First-principles data

Ga₅Te₃S₂ (No. 139), P = 4 GPa / r2SCAN+D4 / D(E) averaged from about 0.2 eV below to about 0.2 eV above E_F: 0.316 states/eV per atom
FeCoB (No. 38) / LAK (remark: doubtful) / volume: 9.4 Å^3/atom
Ag₂Al₂SeS₃ (No. 5), +1.5% (001) biaxial strain / DFT-PBEsol / directionally averaged hole effective mass (harmonic mean): 0.549 m_0 / strain energy per atom: 2.361 meV atom⁻¹ / mean biaxial stress (tension positive): 1.209 GPa
Lu₂GdFe₇Si₂ (No. 194) / PBE+U / formation energy per atom: -0.37 eV per atom
Ti₃VCN₃ (No. 38) / DFT-PBE / volume: 9.5 Å^3/atom
H₄MgZnO₄ (No. 12), ε_[010] = -0.75%, uniaxial / PET-OMat-S+D3(BJ) (machine-learned potential) (remark: without LO-TO splitting) / top zone-centre optical mode: 3745 1/cm
InAlNSb (No. 8), -2% (010) biaxial strain / DFT-PBEsol / a-axis lattice constant: 16.70 Å / b-axis length: 3.268 Å / length of lattice vector c: 5.674 Å / density: 6.055 g/cm^3 / average nearest-neighbor distance: 2.165 Å / min. Al–1NN distance: 1.844 Å
wurtzite aluminium antimonide / PBE+D3(BJ) / C33: 112.9 GPa / C44: 22.56 GPa